| Compound | Symmetry | System | Method | Remark | Result |
|---|---|---|---|---|---|
| BiSb2Te3 | P-3m1 | - | revPBE0 | doubtful | computed widest band gap in the vicinity of the Fermi level 0.330 eV; computed HOMO-LUMO energy gap ΔE_HL 0.330 eV |
| Au2Cu | I4/mmm | Ga dopant on an Au site (Ga_Au), sublattice concentration 1/18 | DFT-HSE06 | - | density of states N(E) averaged over approximately E_F ± 0.4 eV 0.253 states/eV per atom |
| ZrNbCGe | P-3m1 | (11-20) surface, 8.1 Å film | DFT-r2SCAN | - | density of states N(E) averaged over approximately E_F ± 0.2 eV 0.497 states/eV per atom |
| (100)-oriented WFe2Ni surface | I-4m2 | film 5.4 angstroms in thickness | HSEsol | - | density of states N(E) averaged over approximately E_F ± 0.2 eV 0.394 states/eV per atom; spin polarisation near the Fermi level -24.33 %; highest spin magnetic moment among all atomic sites 3.311 μB |
| K3AgH4 | Imm2 | - | PET-MAD-S 1.6 (machine-learned potential) | - | atomic volume 19.2 Å³/atom |
| Hf2IrPd | C2/m | - | SevenNet-0 (machine-learned potential) | - | ΔE_f -0.86 eV/atom |
| (100)-oriented BaMnP surface | P4/nmm | film 9.4 angstroms in thickness | HSE03 | doubtful | vacuum work function 2.55 eV |
| HfTaTi2Se8 | Cm | - | OFR2 | doubtful: it includes the strain energy of another functional's geometry | ΔE_f -1.18 eV/atom |
| Zn2SSe | Pm | - | DFT-HSE06 | - | computed widest band gap in the vicinity of the Fermi level 2.595 eV; computed HOMO-LUMO energy gap ΔE_HL 2.595 eV |
| L12 Fe3Ge | - | As dopant on a Ge site (As_Ge), sublattice concentration 1/8 | DFT-PBEsol | - | density of states N(E) averaged over approximately E_F ± 0.4 eV 1.006 states/eV per atom; spin polarisation near the Fermi level -49.62 %; highest spin magnetic moment among all atomic sites 2.101 μB |
| Fr3CsH4O4 | P1 | - | DFT-r2SCAN | - | atomic volume 19.6 Å³/atom |
| (0001)-oriented hexagonal tripotassium bismuthide surface | P63/mmc | film 21.7 angstroms in thickness | r2SCAN+SOC | - | E_vac − E_CBM 2.00 eV |
| (110)-oriented Zr3CAs surface | Cmcm | film 13.3 angstroms in thickness | HISS | - | vacuum work function 3.46 eV |
| HfNb2Te6 | C2/m | - | HSE06+D3(BJ) | doubtful: it includes the strain energy of another functional's geometry | ΔE_f -0.60 eV/atom |
| Ca2Pd3Au | R-3m | neutral Ca vacancy, 24-atom cell, from the pure elements | DFT-HSE06 | doubtful: it includes the strain energy of another functional's geometry | energy of formation 1.65 eV |
| (101)-oriented Nb4AlB surface | P4/mcc | film 5.8 angstroms in thickness | vdW-DF2 | - | density of states N(E) averaged over approximately E_F ± 0.2 eV 0.978 states/eV per atom |